WC run on NdCuSn3 [I4mm] (remark: not the ground state) finished: max. atomic spin moment m_s = 3.486 μ_B
LC-ωPBE run on C8H20AsLiO4 [C2/c], at 3 GPa finished: max. atomic spin moment m_s = 0.762 μ_B
DFT (LDA) run on BaCaRuInO6 [No. 216] (remark: not the ground state) finished: max. atomic spin moment m_s = 1.528 μ_B
hybrid DFT (HSE06) run on Tl4MnSnF12 [R-3m], at 2 GPa finished: max. atomic spin moment m_s = 2.868 μ_B